Simulation summary

Hf3Ti2In (Cmmm, #65) by optPBE-vdW → formation energy -0.05 eV/atom
Pd2Au3In3 (P-62m, #189) by r2SCAN meta-GGA → formation energy -0.37 eV/atom
CaZn3Al (I4mm) by r2SCAN meta-GGA → formation energy -0.25 eV/atom
Ti4PdAu (Cmmm, #65) by GGA-PBEsol → formation energy -0.41 eV/atom
BaPb2O3 (C2/c, #15) by r2SCAN meta-GGA → formation energy -1.80 eV/atom
SnGe9 (I-4m2, #119) by optPBE-vdW → formation energy 0.02 eV/atom
MgLa2N2 (I4/mmm, #139) by GGA-PBEsol → formation energy -1.08 eV/atom
TiRhPtAl (I-4m2, #119) by SCAN (remark: doubtful: it includes the strain energy of another functional's geometry) → formation energy -1.24 eV/atom
NbPt3 (P4/mmm, #123) by HSE06 hybrid DFT (remark: doubtful: it includes the strain energy of another functional's geometry) → formation energy -0.53 eV/atom
V2Pd (P4/nmm, #129) by GGA-PBEsol → formation energy -0.19 eV/atom
SrLa2ZnO5 (I4/mcm, #140) by GGA-PBEsol → formation energy -2.85 eV/atom
ZnCuSnSiAs4 (I-4, #82) by PET-OMAD-S (machine-learned potential) → formation energy -0.06 eV/atom